amorphous SiO$_2$ with 4.1 OH per 100 Å² of surface, reaction [C8H17O3P]H* + HfCl4 → [C8H17O3P]HfCl3* + HCl at a full inhibitor layer of octylphosphonic acid (bound by OctPO3H2 + OH* → PC8H18O3* + H2O; 4.1 per nm²), less one molecule per cell,, 1.45 nm² cell, gas at 10 Pa | transition-state theory on ωB97M-V//r2SCAN+rVV10 (remark: not checked against measurements; a higher saddle may lie on the way; from a constrained structure, not a true saddle; one patch of a glass that a learned potential made; the products lie above the transition state; the reference layer relaxed to a lower form; the separated products may be too high; the slab has a lower form; with estimated vibrations) | log10 of the net rate per site in s⁻¹, ignoring competing reactions (150 °C): 4.1 | log10 of the net rate per site in s⁻¹, ignoring competing reactions (250 °C): 3.8 | log10 of the net rate per site in s⁻¹, ignoring competing reactions (350 °C): 3.3
bare W(110), reaction Ru(tmm)(CO)3 → C7H5O3Ru* + H* (by C-H scission; Ru(tmm)(CO)3 = tricarbonyl(trimethylenemethane)ruthenium) at a full inhibitor layer of aniline (bound by aniline → C6H6N* + ½ H2; 2.7 per nm²), less one molecule per cell,, 1.48 nm² cell, gas at 10 Pa | transition-state theory on rev-vdW-DF2//r2SCAN+rVV10 (remark: not checked against measurements; assumes that the H is carried off; with estimated vibrations) | log10 of the net rate per site in s⁻¹, ignoring competing reactions (150 °C): 4.2 | log10 of the net rate per site in s⁻¹, ignoring competing reactions (250 °C): 4.2 | log10 of the net rate per site in s⁻¹, ignoring competing reactions (350 °C): 4.1